Computed values

| Formula | Space group | Theory | Remark | Net magnetic moment [μB per atom] |
|---|---|---|---|---|
| SnAs (tin arsenide) | No. 107 | r2SCAN+rVV10 | - | 0.0 |
| CuDy₂As₂ | No. 194 | DFT-r2SCAN | 4f moments left out | 0.0 |
| LaPd2B2C | I4/mmm | DFT-r2SCAN | - | 0.0 |
| Mg2BeP2 | P63/mmc | DFT-r2SCAN | - | 0.0 |